First-principles data

formula; space group; system; functional; average volume per atom [Å³/atom]
alpha-KrF₂; I4/mmm, no. 139; at 4 GPa; HSE06+D3; 16
orthorhombic Cu₂GeS₃; Imm2, no. 44; +1.2% uniaxial strain along [001]; r2SCAN meta-GGA; 18
orthorhombic ZnY₂O₄; Cmcm, no. 63; -; MACE-MPA-0 (machine-learned potential); 14
TaTiRu10; Imm2; -; r2SCAN meta-GGA; 14